* ZnGe5As2 [P-4m2]: r2SCAN+rVV10 atomic volume 22 Å3/atom
* KLiPtTe2 [P21/m]: r2SCAN+rVV10 formation enthalpy -0.8 eV/atom